Simulation summary

We ran HSE06 on B4La2O9 [P-1] and found that its calculated smallest direct band-gap energy Eg,dir is 6.93 eV and its calculated band-gap energy (incl. SOC) is 6.91 eV.
We ran HSE06 on Ca3La3(BO3)5 [P63mc] and found that its calculated smallest direct band-gap energy Eg,dir is 6.54 eV.
When LiZnPS4 [I-4] is calculated with HSE06, the calculated smallest direct band-gap energy Eg,dir is 4.03 eV.
We ran HSE06 on Hf3Lu4O12 [P-1] and found that its calculated smallest direct band-gap energy Eg,dir is 6.17 eV.
When ClGdO4W [C2/m] is calculated with HSE06, the calculated smallest direct band-gap energy Eg,dir is 4.98 eV and the calculated band-gap energy (incl. SOC) is 4.56 eV.
We ran HSE06 on KO4SrV [P2_12_12_1] and found that its calculated smallest direct band-gap energy Eg,dir is 5.51 eV.
We ran HSE06 on K2BeSe2 [Ibam] and found that its calculated smallest direct band-gap energy Eg,dir is 3.88 eV and its calculated band-gap energy (incl. SOC) is 3.66 eV.
We ran HSE06 on tuite (Ca3O8P2) and found that its calculated smallest direct band-gap energy Eg,dir is 7.55 eV.
When Ba4O6Pt [R-3c] is calculated with HSE06, the calculated smallest direct band-gap energy Eg,dir is 3.54 eV.
When MnAlSiO5 [Pnnm] is calculated with HSE06, the calculated smallest direct band-gap energy Eg,dir is 4.14 eV.
We ran HSE06 on defect chalcopyrite CdGa2S4 and found that its calculated smallest direct band-gap energy Eg,dir is 3.31 eV and its calculated band-gap energy (incl. SOC) is 3.28 eV. As measured, it has a smallest direct gap of 3.44 eV (optical absorption) and a band gap of 3.44 eV (single crystal, photoelectric measurements).
When O5Ti2V [Cc] is calculated with r2SCANh, the calculated smallest direct band-gap energy Eg,dir is 1.14 eV, the density ρ is 4.47 g cm⁻³ and the E_compound − E_competing phases is 30 meV atom⁻¹.
When CdCu2SSe3Sn [Cm] is calculated with HSE06, the calculated smallest direct band-gap energy Eg,dir is 0.82 eV, the density ρ is 5.43 g cm⁻³ and the E_compound − E_competing phases is 3 meV atom⁻¹.
When MnO4Sc2 [Imma] is calculated with HSE06, the calculated smallest direct band-gap energy Eg,dir is 3.72 eV.
We ran HSE06 on Al2Mg2O5 [Ima2] and found that its calculated smallest direct band-gap energy Eg,dir is 5.11 eV.
We ran HSE06 on Cd3V2O8 [Pmc21] and found that its calculated smallest direct band-gap energy Eg,dir is 4.40 eV.
When Ca2Ga2S3Se2 [P-3m1] is calculated with HSE06, the calculated smallest direct band-gap energy Eg,dir is 1.87 eV and the calculated band-gap energy (incl. SOC) is 1.83 eV.
We ran HSE06 on BaN2O2Si2 [Pbcn] and found that its calculated smallest direct band-gap energy Eg,dir is 4.44 eV and its calculated band-gap energy (incl. SOC) is 4.44 eV. When BaN2O2Si2 (phase not stated) is measured, the band gap is 6.6 eV.
We ran HSE06 on KNdO2 [R-3m] (remark: 4f levels left out) and found that its calculated smallest direct band-gap energy Eg,dir is 5.23 eV.
We ran HSE06 on DyMoO6Sr2 [P2_1/c] (remark: 4f levels left out) and found that its calculated smallest direct band-gap energy Eg,dir is 1.38 eV.
We ran HSE06 on Ag2HgSnTe2Se2 [C2] and found that its calculated smallest direct band-gap energy Eg,dir is 0.45 eV and its calculated band-gap energy (incl. SOC) is 0.28 eV.
When Ga2GeMgN4 [Pmn2_1] is calculated with HSE06, the calculated smallest direct band-gap energy Eg,dir is 3.68 eV and the calculated band-gap energy (incl. SOC) is 3.67 eV.
We ran HSE06 on ZnSnSb2 [I-42d] and found that its calculated smallest direct band-gap energy Eg,dir is 0.58 eV. Experimentally, it has a band gap of 0.4 eV (chalcopyrite).
When ScF3 [P6/mmm] is calculated with HSE06, the calculated smallest direct band-gap energy Eg,dir is 9.20 eV.
When Bi2MgO6Sn [R3] is calculated with HSE06, the calculated smallest direct band-gap energy Eg,dir is 4.59 eV, the calculated band-gap energy (incl. SOC) is 3.97 eV, the density ρ is 8.10 g cm⁻³ and the E_compound − E_competing phases is 41 meV atom⁻¹.
We ran HSE06 on BaPbBr2F2 [P4mm] and found that its calculated smallest direct band-gap energy Eg,dir is 4.39 eV, its calculated band-gap energy (incl. SOC) is 3.79 eV and its density ρ is 6.23 g cm⁻³.
We ran HSE06 on InSiTe3 [P-31m] and found that its calculated smallest direct band-gap energy Eg,dir is 1.26 eV.
When Cd2Mg2Se3Te [C2] is calculated with HSE06, the calculated smallest direct band-gap energy Eg,dir is 2.38 eV and the calculated band-gap energy (incl. SOC) is 2.21 eV.
We ran HSE06 on delafossite AgAlO2 [R-3m] and found that its calculated smallest direct band-gap energy Eg,dir is 4.14 eV.
We ran HSE06 on GeTe2 [I-42d] and found that its calculated smallest direct band-gap energy Eg,dir is 1.59 eV.
We ran HSE06 on Cd2O7Ta2 [Fd-3m] and found that its calculated smallest direct band-gap energy Eg,dir is 4.11 eV, its calculated band-gap energy (incl. SOC) is 3.64 eV, its density ρ is 8.27 g cm⁻³ and its E_compound − E_competing phases is -24 meV atom⁻¹. In experiments on it, the band gap is 3.35 eV.
We ran HSE06 on Au2F8Sn [P-1] and found that its calculated smallest direct band-gap energy Eg,dir is 3.17 eV and its calculated band-gap energy (incl. SOC) is 3.04 eV.